Calculated properties

Calculations on a Sn atom (in C6H18N3Sn; bonded to 3 N, and to N of the surface) of the adsorbed product of the step N-H* + Sn(NMe2)4 → N-Sn(NMe2)3* + HNMe2 on (101) facet of SiO₂ in the α-cristobalite phase capped with 4.9 NH₂ per nm² (coverage = 0.61/nm2) with r²SCAN+rVV10 (remark: one of several forms of this termination; the surface is metastable, as it has a lower form; the product may have lower forms) yield a minimum Sn–N bond length of 2.03 Å, a Sn-N bond length (max) of 2.05 Å, a Sn–N bond length to the surface of 2.04 Å and a height z (z = 0 at the top heavy atom of the adsorbate-free surface) of 1.7 Å.